Calculated properties

Crystal, Case, Method, Remark, Result
clean Ru(0001) surface, "reaction Hf(NO3)4 → HfN4O12* (with its ring open) at a full inhibitor layer of acetic acid (bound by AcOH → C2H3O2* + ½ H2; 7.6 per nm²), less one molecule per cell,, 1.57 nm² of surface per supercell", rev-vdW-DF2//r2SCAN+rVV10, not checked against measurements; the top may be a constrained point on the way into the layer, ΔETS (vs. separated reactants) -0.01 eV
bare Cu(111), "reaction Ru(dmbd)(CO)3 → Ru(dmbd)(CO)2* + CO* (Ru(dmbd)(CO)3 = tricarbonyl(2,3-dimethylbutadiene)ruthenium) at a full inhibitor layer of ethanol (bound by EtOH → C2H5O* + ½ H2; 4.7 per nm²), less one molecule per cell,, 1.48 nm² cell", rev-vdW-DF2//r2SCAN+rVV10, "not checked against measurements; an unconfirmed saddle; the inhibitors move aside, over an unknown barrier; the top may be a constrained point on the way into the layer", ΔETS (vs. separated reactants) 0.38 eV; activation barrier from the adsorbed state 0.92 eV
clean W(110) surface, "reaction [C2H3O2]* + WCl5 → Cl* + [C2H3O2]WCl4* at a full inhibitor layer of acetic acid (bound by AcOH → C2H3O2* + ½ H2; 7.4 per nm²), 1.48 nm² of surface per supercell", optB88-vdW//r2SCAN+rVV10, "not checked against measurements; from a constrained structure, not a true saddle", ΔETS (vs. separated reactants) 2.98 eV
amorphous SiO₂ with 4.1 OH/nm², "reaction [C4H12NSi]* + Mo(PhEt)2 → [C4H12NSi]Mo(PhEt)* + PhEt (Mo(PhEt)2 = bis(ethylbenzene)molybdenum) at a full inhibitor layer of bis(dimethylamino)dimethylsilane (bound by SiMe2(NMe2)2 + H* → SiC4H12N* + C2H7N; 2.1 per nm²), less one molecule per cell,, 1.45 nm² of surface per supercell", ωB97M-V//r2SCAN+rVV10, "not checked against measurements; a lower path may exist; from a constrained structure, not a true saddle; one patch of a glass that a learned potential made; the reference layer relaxed to a lower form; the slab has a lower form", ΔETS (vs. separated reactants) 1.54 eV; activation barrier from the adsorbed state 2.60 eV
amorphous HfO₂ with 6.7 OH/nm², "reaction O-H* + Hf(MeCp)2Me(OMe) → O-Hf(MeCp)2Me* + MeOH (Hf(MeCp)2Me(OMe) = methoxo(methyl)bis(methylcyclopentadienyl)hafnium) at a full inhibitor layer of (dimethylamino)trimethylsilane (bound by SiMe3(NMe2) + H* → SiC3H9* + C2H7N; 2.5 per nm²), 1.19 nm² of surface per supercell", ωB97M-V//r2SCAN+rVV10, "not checked against measurements; a surface atom is drawn up, over an unknown barrier; an unconfirmed saddle; one patch of a glass that a learned potential made", "ΔETS (vs. separated reactants) 1.39 eV; activation barrier from the adsorbed state 2.41 eV; ETS(inhibited) − ETS(uninhibited), each at its best site 2.14 eV"
a-Si₃N₄ slab terminated by NH₂ (4.3 nm⁻²) and NH (4.3 nm⁻²), "reaction N-H* + HfCp(NMe2)3 → N-Hf(C5H5)(NMe2)2* + HNMe2 (HfCp(NMe2)3 = (cyclopentadienyl)tris(dimethylamido)hafnium) at a full inhibitor layer of benzotriazole (bound by benzotriazole + NH2* → C6H4N3* + NH3; 3.4 per nm²), 1.16 nm² of surface per supercell", ωB97M-V//r2SCAN+rVV10, "not checked against measurements; from a constrained structure, not a true saddle; its edge-sharing tetrahedra may be unusually reactive; one patch of a glass that a learned potential made; the slab has a lower form", "ΔETS (vs. separated reactants) 4.46 eV; activation barrier from the adsorbed state 5.32 eV; ETS(inhibited) − ETS(uninhibited), each at its best site 5.00 eV"
amorphous Al₂O₃ with 7.2 OH/nm², "reaction OH* + tBuCOOH → O2CtBu* + H2O (tBuCOOH = pivalic acid), 1.11 nm² of surface per supercell", HSE06-D3(BJ)//r2SCAN+rVV10, r2SCAN+rVV10 missed its lab check on barriers; one patch of a glass that a learned potential made; the slab has a lower form, ΔETS (vs. separated reactants) -1.19 eV
clean TiN(100) surface, "reaction Ru(C6H6)(chd) → Ru(chd)* + C6H6* (Ru(C6H6)(chd) = (benzene)(1,3-cyclohexadiene)ruthenium) at a full inhibitor layer of butanethiol (bound by BuSH → C4H9S* + ½ H2; 5.6 per nm²), less one molecule per cell,, 1.78 nm² of surface per supercell", r2SCAN+rVV10, "not checked against measurements; from a constrained structure, not a true saddle; its electronic state is in doubt; the inhibitors move aside, over an unknown barrier; the reference layer relaxed to a lower form", "ΔETS (vs. separated reactants) 3.71 eV; activation barrier from the adsorbed state 4.33 eV; ETS(inhibited) − ETS(uninhibited), each at its best site 4.68 eV"
bare Mo(110), "reaction C3H10NSi* + H2 → C3H11NSi + H* at a full inhibitor layer of hexamethyldisilazane (bound by SiMe3(NHSiMe3) → SiC3H10N* + SiC3H9*; 1.3 per nm²), 1.54 nm² cell", RPBE//r2SCAN+rVV10, r2SCAN+rVV10 missed its lab check on layers' densities and losses; a barrierless path may exist; a higher saddle may lie on the way, ΔETS (vs. separated reactants) 0.50 eV; largest Ea from a path minimum 1.68 eV